Simulation summary

At the HSE06 hybrid DFT level, the (010) face of Rb2Au2SeTe (Amm2) (film thickness 3.5 Å) (remark: doubtful: the cells may differ in a second way, such as a distortion that only some of them made, so their differences needn't come from the stated change) shows an E_vac − E_CBM of 2.30 eV.
According to GGA-PBEsol, a neutral In-on-Ag antisite (site 2 of 2) in Sr5Ag2In (Fmmm) (32-atom cell) (remark: doubtful: a label or description may not fit the structure that was computed) has a DOS within ~0.4 eV of EF of 0.839 states/eV per atom.
At the HSE03 level, the point defect Ge_In (site 1 of 2) in indium telluride (In3Te4) (R-3m) (on 1 of 12 sublattice sites) shows a DOS within ~0.4 eV of EF of 0.201 states/eV per atom.
At the SevenNet-0 (machine-learned potential) level, the point defect Mn_Cu in ZrCuGa intermetallic (Pnma) (on 1 of 8 sublattice sites) shows a substitutional energy of 0.43 eV.
At the rVV10 level, VSe2 (vanadium diselenide) (Cmcm) shows a magnetic moment per atom of 0.31 μB per atom.
At the GGA-PBEsol level, the neutral point defect Al_Ir in Ti2IrNiCu2Al2 (P-4m2) (32-atom host supercell, chemical potentials taken from the elemental phases) shows a ΔEf of 1.69 eV.
At the r2SCAN meta-GGA level, the point defect Zn_Ni (site 3 of 4) in MoNi9Al2 intermetallic (P4/mmm) (on 1 of 36 sublattice sites) shows a length of lattice vector a of 3.570 Å, a unit cell dimension c of 10.55 Å, an average of the 12 shortest interatomic distances from the doping site of 2.537 Å and an atomic volume change ΔΩ/Ω0 of 0.527 %.
At the r2SCAN+D3(BJ) level, the point defect Nb_Ta (site 2 of 2) in 6R-tantalum disulfide (R3m) (on 1 of 8 sublattice sites) shows a DOS within ~0.4 eV of EF of 0.502 states/eV per atom.
At the HSE06 hybrid DFT level, the (110) surface of Rb2KRhF6 (Fm-3m) (12.6 Å film) shows an E_vac − E_CBM of 1.63 eV.
At the HSE06 hybrid DFT level, a 2D form of WOF3 (Cmcm) (number of layers: 2) shows an electron work function of 5.44 eV.
At the SevenNet-0 (machine-learned potential) level, the (100) face of CaRh2GeP (I4mm) (film thickness 10.1 Å) shows a surface energy per unit area of 1.00 J m⁻².
At the r2SCAN+rVV10 level, a sheet of CoTeMoO6 (P21212) (1 layer) (remark: not the ground state) shows a harmonic average of the effective mass of holes over crystal directions of 5.857 mₑ and a maximum local spin moment of 2.644 Bohr magnetons.
According to r2SCAN meta-GGA, Ta2PtCoCu2Al2 (P-4m2) has a V/N of 14.1 Å³/atom.
According to GGA-PBEsol, the point defect P_O (site 1 of 3) in UO3 (uranium trioxide) (P2_12_12_1) (on 1 of 24 sublattice sites) has a substitutional energy of 4.85 eV.
At the GGA-PBEsol level, a film, in (100) orientation, of strontium cobalt platinum oxide (Sr2CoPtO6) (thickness: approx. 8 Å) shows an electron work function of 5.16 eV.
At the optB88-vdW level, 312 MAX phase Zr3C2Sn shows a DOS within ~0.4 eV of EF of 0.275 states/eV per atom.